Simulation summary

## Ti2CF2 in P-3m1
PBEsol+DMFT results
long-time d-shell moment in the paramagnet (maximum over sites): 0.103 Bohr magnetons
largest instantaneous d-electron local moment: 1.474 Bohr magnetons
effective mass enhancement: 1.200

## TiTa3Co8 in P-4m2, W substituting for Ta (next to 12 Co and 4 Ta), 1 in 6
PBEsol+DMFT results
long-time d-shell moment in the paramagnet (maximum over sites): 0.314 Bohr magnetons
largest instantaneous d-electron local moment: 1.616 Bohr magnetons

## Hf₆MnAs₂ in P31m
PBEsol+DMFT results
long-time d-shell moment in the paramagnet (maximum over sites): 0.555 Bohr magnetons
largest instantaneous d-electron local moment: 1.985 Bohr magnetons

## wurtzite-stannite Cu₂MnSiS₄
PBEsol+DMFT results
long-time d-shell moment in the paramagnet (maximum over sites): 4.771 Bohr magnetons
largest instantaneous d-electron local moment: 4.796 Bohr magnetons

## Ti3S5Te in P3m1, P substituting for Te, 1 in 4
PBEsol+DMFT results
long-time d-shell moment in the paramagnet (maximum over sites): 0.074 Bohr magnetons
largest instantaneous d-electron local moment: 1.525 Bohr magnetons

## Hf2CrB6 in P-31m, Ti substituting for Hf, 1 in 6
PBEsol+DMFT results
long-time d-shell moment in the paramagnet (maximum over sites): 1.399 Bohr magnetons
largest instantaneous d-electron local moment: 2.342 Bohr magnetons

## Hf₂Ru₆C in Fm-3m, (111) slab, film 4.6 angstroms in thickness
PBEsol+DMFT results
long-time d-shell moment in the paramagnet (maximum over sites): 0.205 Bohr magnetons
largest instantaneous d-electron local moment: 1.556 Bohr magnetons
effective mass enhancement: 1.196

## TaWO₄, (100) thin film, ~8 Å thick ({001} of the parent tetragonal lattice), outermost Ta replaced by Nb
PBEsol+DMFT results
long-time d-shell moment in the paramagnet (maximum over sites): 0.114 Bohr magnetons
largest instantaneous d-electron local moment: 1.382 Bohr magnetons
effective mass enhancement: 1.012